Simulation summary

crystal	system	method	remark	result
N_Si–H complex near the Si(001)/Si3N4 interface	in the silicon, 9.0 Å away from interface 2	r2SCAN	one site in one model; shallow levels aren't counted; the passivant doesn't stay bonded at the defect	stable defect charge state q from VBM to CBM of Si 0.00 e
single WS2 sheet	one impact of a neutral 15 eV Ar atom, at normal incidence, lateral offsets 0.49 Å from S at the top and 1.42 Å from W 1.6 Å down from the top, surface at 0 K	r2SCAN molecular dynamics	one trajectory, not a mean	Ar projectile depth at deepest penetration (from the topmost host atom, positive downward) -1.12 Å; projectile–S distance of closest approach 1.83 Å; projectile–W distance of closest approach 2.95 Å; largest recoil energy imparted to any one sulfur atom of the target 4.32 eV; largest recoil energy imparted to any one tungsten atom of the target 2.17 eV
rearranged form of α-cristobalite SiO2(101) with NH2	recoil ejection of Si(NH2) from the surface, recoil group: whole Si(NH2), direction: outward normal, Si-O bonds to surface: 3, depth of group's Si below highest atom: 2.35 Å, cell: 1.63 nm², temperature: 0 K	r2SCAN	-	⟨d(Si-O)⟩ to the surface before the kick 1.62 Å; intragroup Si-N bond length before the kick 1.70 Å; mean N-H bond length within the group before the kick 1.02 Å; sum of Bader charges over the group's atoms prior to recoil 2.44 e; net atomic charge from Bader analysis of the Si atom about to be kicked 3.20 e; average net atomic charge (Bader) per O atom bonded to it before the recoil is applied -1.62 e
first intermediate in the aqueous cleavage of the B-O bond of B(OH)2-OSi(OH)3 (a cluster model of borosilicate glass) by OH⁻	6 further explicit waters, etchant at 1 mol/L, associative path; at this point: adduct	ωB97M-V/SMD//B3LYP-D4	-	Wiberg bond index of the B–O bond to the leaving group 0.83; net atomic charge of the boron centre from intrinsic atomic orbitals 0.89 e; IAO charge on the leaving O -0.91 e
non-crystalline InGaZnO4 carrying 6.9 OH per nm² of surface	surface O atom (bonded to Zn and Ga, and to Si of the adsorbate; 0.4 Å below the adsorbate-free surface's top heavy atom) beside reacted SiH2(NEt2)2 (turned into C8H23N2Si (with H from the slab, on Ga and O)), coverage 0.43 × 10¹⁴ cm⁻²	HSE06 ΔSCF on r2SCAN+rVV10 geometries	its lab check passed, but had no case like this; one small patch, and a learned potential made the glass; the surface is metastable, as it has a lower form; other products may be lower	O 1s binding energy (referenced to the vacuum level of the adsorbate-free surface, calibrated to one measured line) 535.79 eV; O 1s BE shift from the substrate signal 1.25 eV
amorphous In-Zn oxide (In:Zn = 1:1)	O atom (bonded to 2 In and 2 Zn; 3.98 Å from the defect) at interstitial H (charge -1; as H on metal; nearest metals In at 1.9 Å, In at 2.0 Å, In at 2.6 Å, In at 3.2 Å and In at 3.5 Å)	r2SCAN	not checked against measurements; a learned potential made the glass; usually not the lowest form at this charge; without the cell's charged background, about 0.2 eV higher per unit of positive charge; with the core hole its sign may differ	initial-state O 1s binding energy relative to the average for oxygen in the defect-free film 0.15 eV; change in the atom's initial-state O 1s binding energy on introducing the defect -0.01 eV
GaAs	Sn incorporated on the As sublattice, q = 0, S = 1/2, approximately C1 symmetry	DD-PBE0 on HSE06 geometries	probably depends on the cell's size; sensitive to the k-mesh	total net spin on arsenic atoms 0.57 electrons; total net spin on gallium atoms 0.27 electrons; total net spin on tin atoms 0.17 electrons
aqueous cleavage of the Si-Sb bond of Si(OH)3-SbH2 (a cluster model of antimony-doped silicon) by F⁻	1 M etchant, 3 more waters treated explicitly, associative channel	ωB97M-V/C-PCM//B3LYP-D4	this method missed its lab check	activation free energy at 25 °C (largest rise from the reactants or any earlier minimum) 36.9 kJ/mol; log10 of the Eyring rate constant per bond (s⁻¹) at 25 °C and 1 M etchant 6.3